According to HSE12s, the FePt2Au(11-20) surface (space group R-3m) (slab thickness = 8.3 Å) has a density of states within about 0.2 eV of the Fermi level of 0.274 states/eV per atom, a spin polarisation near the Fermi level of -24.65 % and a largest spin moment on one atom of 3.573 μB.